{"formula": "Cs5PuO6", "sg": "C2/m", "xc": "DFT (r2SCAN)", "shear modulus [GPa]": 16.1, "Young's modulus [GPa]": 41.7, "Poisson ratio": 0.29, "density [g/cm³]": 5.91, "hydrostatic bulk modulus [GPa]": 33.3, "universal anisotropy index": 1.1}
{"formula": "CaHfAsP", "sg": "R3m", "xc": "DFT (r2SCAN)", "shear modulus [GPa]": 58.2, "Young's modulus [GPa]": 141, "Poisson ratio": 0.22, "density [g/cm³]": 6.17, "hydrostatic bulk modulus [GPa]": 83.1, "universal anisotropy index": 0.51}